gas-phase protonolysis AlH(CH₃)₂ + (CH₃)₃CNH₂ → AlH((CH₃)₃CNH)(CH₃) + CH₄
functional: ωB97X-D3(BJ)
d(Al–N) of the new bond in the first product: 1.78 Å
BO_Mayer(Al–N) of the new bond in product 1: 1.22
q_Hirshfeld(Al) in product 1: 0.51 e
distance between the newly bonded H and C atoms in the second product: 1.10 Å
Mayer bond order between the newly bonded H and C atoms in the second product: 1.00

product complex of the gas-phase ligand exchange Sc(N(CH3)2)3 + AlCl3 → Sc(N(CH3)2)2Cl + Al(N(CH3)2)Cl2, calculated as a singlet
functional: ωB97X-D3(BJ)
Al-N internuclear distance for the bond formed in going from reactants to products: 1.91 Å
Al-N Mayer bond order (bond formed by the reaction): 0.71

first intermediate in the aqueous oxidation of the Al-N bond of Al(OH)₂(H₂O)-NH₂ (a cluster model of AlN) by Br₂, 3 further explicit waters, etchant at 1 mol/L, multistep oxidation; at this point: with the bond whole and no new group other than water on the metal
functional: B3LYP-D4/C-PCM
Al(central)–N(leaving) bond length: 1.958 Å